{"compound": "LiSr2AgAs2", "space_group": "P-6m2", "method": "BEEF-vdW", "V/N [Å^3/atom]": 25}